Computed values

| Formula | Symmetry | Case | Method | Remark | CQ(⁶⁹Ga) [MHz] | net spin within the atom's Voronoi cell [electrons] |
|---|---|---|---|---|---|---|
| wurtzite GaN | - | O_N-Mn_Ga complex, charge 0, spin 5/2, about Cs symmetry, nucleus: Ga with 4 N at 1.92 to 1.96 Å, 3.17 Å from the atom with the most spin, mean of 2 alike | r²SCAN on HSE06 geometries | - | -8.87 | 0.009 |
| monoclinic Ga2O3 | - | S_O center, charge +1, spin 1/2, on the O site with 3 Ga at a mean 1.91 Å, about C1 symmetry, nucleus: Ga with 4 O at 1.82 to 1.87 Å, 2.98 Å from the atom with the most spin | r²SCAN on HSE06 geometries | this charge is never the stable one | 15.5 | -0.004 |
| rutile GeO2 | P4_2/mnm, no. 136 | Ga_Ge-Al_Ge complex, charge 0, spin 1, about Cs symmetry, nucleus: Ga with 6 O at 1.87 to 2.06 Å, part of the defect, 2.06 Å from the atom with the most spin | DD-PBE0 on HSE06 geometries | - | 19.7 | -0.011 |
| θ-Al2O3 | - | Hf_Al-Ga_Al complex, charge 0, spin 1/2, on the Al site with 4 O at a mean 1.77 Å and the Al site with 6 O at a mean 1.93 Å, about C1 symmetry, nucleus: Ga with 4 O at 1.86 to 1.87 Å, part of the defect, 2.93 Å from the atom with the most spin | PBEsol on HSE06 geometries | this charge is never the stable one | 14.6 | 0.161 |
| HfZrO4 | Pc | Ga on Hf's site next to a vacancy of O, polar orthorhombic phase, Hf and Zr in alternate (001) planes, charge 0, spin 1/2, on the O site with 2 Hf and 1 Zr at a mean 2.11 Å, about C1 symmetry, nucleus: Ga with 5 O at 1.99 to 2.27 Å, part of the defect and with the most spin | DD-PBE0 on HSE06 geometries | this charge is never the stable one | 13.6 | 0.421 |
| ZnGaInO4 | P2/m, no. 10 | Au_Ga center, Ga and Zn ordered in rows, charge -1, spin 1/2, about Cs symmetry, nucleus: Ga with 5 O at 1.91 to 1.97 Å, 3.12 Å from the atom with the most spin | PBEsol on HSE06 geometries | - | -15.3 | 0.000 |
| low quartz (SiO2) | - | Ge_Si-Ga_Si complex, charge +1, spin 1, about C1 symmetry, nucleus: Ga with 4 O at 1.73 to 1.95 Å, part of the defect, 1.95 Å from the atom with the most spin | r²SCAN on HSE06 geometries | - | -52.1 | -0.016 |
| wurtzite AlN | P63mc | Ca on Al's site next to Ga on Al's site, charge 0, spin 1/2, about C1 symmetry, nucleus: Ga with 4 N at 1.91 to 1.95 Å, part of the defect, 1.95 Å from the atom with the most spin | PBEsol on HSE06 geometries | - | 14.9 | -0.003 |
| 4H-SiC | - | Ga_Si-Cl_C complex, 4H polytype, charge +1, spin 1/2, on the hexagonal site of C and the hexagonal site of Si, about Cs symmetry, nucleus: Ga with 3 C at 1.93 Å and 1 Cl at 2.36 Å, part of the defect, 3.9 Å from the atom with the most spin | PBEsol on HSE06 geometries | - | 102 | 0.001 |